transition-state theory on r2SCAN+rVV10 run on bare (100) face of TiN, bis(ethylcyclopentadienyl)ruthenium adsorbed on a full inhibitor layer of 1,3-diisopropylimidazol-2-ylidene (bound by IiPr → C9H15N2* + ½ H2; 1.7 per nm²), less one molecule per cell,, 1.78 nm² cell, gas at 10 Pa (remark: not checked against measurements; its electronic state is in doubt; with estimated vibrations) finished: log10 of the equilibrium fractional coverage by the intact molecule at 250 °C, ignoring reactions = -3.8
transition-state theory on r2SCAN+rVV10 run on amorphous SiO2 with 4.1 OH per nm², Co(CO)3(NO) adsorbed on a full inhibitor layer of (dimethylamino)trimethylsilane (bound by SiMe3(NMe2) + H* → SiC3H9* + C2H7N; 2.8 per nm²), 1.45 nm² cell, gas at 10 Pa (remark: not checked against measurements; one patch of a glass that a learned potential made; the slab has a lower form; with estimated vibrations) finished: log10 of the equilibrium fractional coverage by the intact molecule at 250 °C, ignoring reactions = -9.0
transition-state theory on r2SCAN+rVV10 run on Cu(111) (clean surface), (benzene)(1,3-cyclohexadiene)ruthenium adsorbed on a full inhibitor layer of butanethiol (bound by BuSH → C4H9S* + ½ H2; 6.1 per nm²), 1.48 nm² cell, gas at 10 Pa (remark: not checked against measurements; with estimated vibrations) finished: log10 of the equilibrium fractional coverage by the intact molecule at 250 °C, ignoring reactions = -11.2
transition-state theory on rev-vdW-DF2//r2SCAN+rVV10 run on bare W(110), MoF6 adsorbed on a full inhibitor layer of butanethiol (bound by BuSH → C4H9S* + ½ H2; 6.1 per nm²), 1.48 nm² cell, gas at 10 Pa (remark: not checked against measurements; each molecule is taken to wait as the bound ion; the adsorbed precursor is ionized, so this holds only at about one per cell; with estimated vibrations) finished: log10 of the equilibrium fractional coverage by the intact molecule at 400 °C, ignoring reactions = -2.2
transition-state theory on ωB97M-V//r2SCAN+rVV10 run on non-crystalline HfO2 with 6.7 surface OH groups per square nanometer, tetrakis(dimethylamido)hafnium adsorbed on a full inhibitor layer of p-toluidine (bound by toluidine + OH* → C7H8N* + H2O; 4.2 per nm²), 1.19 nm² cell, gas at 10 Pa (remark: not checked against measurements; one patch of a glass that a learned potential made; with estimated vibrations) finished: log10 of the equilibrium fractional coverage by the intact molecule at 250 °C, ignoring reactions = -8.7
transition-state theory on optB88-vdW//r2SCAN+rVV10 run on (2×2) oxygen-covered Ru(0001) surface (¼ ML in threefold hcp sites), tetrakis(dimethylamido)hafnium adsorbed on a full inhibitor layer of (dimethylamino)trimethylsilane (bound by SiMe3(NMe2) → SiC3H9* + C2H6N*; 1.1 per nm²), less one molecule per cell,, 1.76 nm² cell, gas at 10 Pa (remark: not checked against measurements; with estimated vibrations) finished: log10 of the equilibrium fractional coverage by the intact molecule at 250 °C, ignoring reactions = 0.0